Computed values

PBE gives TiAgCu2 (Fm-3m) a C44 of 79.02 GPa, a polarization-averaged intraband plasma energy of 4.090 eV, a mean ρ_0 × λ over crystal directions of 10.75 10⁻¹⁶ Ω m² and a Poisson's ratio (Hill) of 0.364. PBE gives L12 NbCo3 (Pm-3m, #221) a C44 of 162.7 GPa, a Poisson's ratio (Hill) of 0.268, a polycrystalline longitudinal sound velocity of 6.680 km/s, a transverse acoustic velocity v_T in polycrystalline form of 3.762 km/s and a θ_D from the mean sound velocity of 543.4 K. MACE-MPA-0 (machine-learned potential) gives tetragonal Fe2Co2PtAu3 (P4mm, #99) a C44 of 49.52 GPa. MACE-MPA-0 (machine-learned potential) gives hexagonal Ni6BSn2 (P-62m, #189) a C44 of 64.04 GPa, a Poisson's ratio (Hill) of 0.379, a polycrystalline longitudinal sound velocity of 4.723 km/s, a transverse acoustic velocity v_T in polycrystalline form of 2.087 km/s and a θ_D from the mean sound velocity of 301.6 K. PET-OMat-S (machine-learned potential) gives rhombohedral Ca2Hg3Ge (R-3m, #166) a C44 of 14.31 GPa. r²SCAN+rVV10 gives Pt (Fm-3m) a C44 of 65.08 GPa, a Poisson's ratio (Hill) of 0.406, a polycrystalline longitudinal sound velocity of 4.106 km/s, a transverse acoustic velocity v_T in polycrystalline form of 1.631 km/s and a θ_D from the mean sound velocity of 222.0 K. When it is measured, the C44 is 76.5 GPa (single crystal, 300 K), the Poisson's ratio is 0.39 (fcc, 293 K), the longitudinal speed of sound is 3.96 km/s (polycrystal, 293 K), the transverse speed of sound is 1730 m/s, or 1.73 km/s (293 K) and the Debye temperature is 240 K (low-temperature value). PET-OMat-S (machine-learned potential) predicts that tetragonal PtAg2Ir3 (P4mm, #99) has a C44 of 72.17 GPa. SevenNet-0 (machine-learned potential) predicts that tetragonal NaLaSn2O6 (P4/mmm, #123) has a C44 of 57.67 GPa, a Poisson's ratio (Hill) of 0.288, a polycrystalline longitudinal sound velocity of 6.124 km/s, a transverse acoustic velocity v_T in polycrystalline form of 3.338 km/s and a θ_D from the mean sound velocity of 464.0 K. MACE-MPA-0 (machine-learned potential) predicts that PtCoNiSi6 (I4mm) has a C44 of 40.83 GPa, a Poisson's ratio (Hill) of 0.393, a polycrystalline longitudinal sound velocity of 5.784 km/s, a transverse acoustic velocity v_T in polycrystalline form of 2.428 km/s and a θ_D from the mean sound velocity of 337.6 K. SevenNet-0 (machine-learned potential) predicts that Ti4TeSe3 (P-6m2) has a C44 of 72.44 GPa, a Poisson's ratio (Hill) of 0.279, a polycrystalline longitudinal sound velocity of 4.791 km/s, a transverse acoustic velocity v_T in polycrystalline form of 2.651 km/s and a θ_D from the mean sound velocity of 334.5 K. SevenNet-l3i5 (machine-learned potential) gives ScInGa2O6 (P-3m1) a C44 of 93.05 GPa, a Poisson's ratio (Hill) of 0.310, a polycrystalline longitudinal sound velocity of 6.931 km/s, a transverse acoustic velocity v_T in polycrystalline form of 3.635 km/s and a θ_D from the mean sound velocity of 534.0 K. MACE-MPA-0+D3(BJ) (machine-learned potential) gives rhombohedral Sb2SSeTe (R3m, #160) a C44 of 26.47 GPa and a Poisson's ratio (Hill) of 0.315.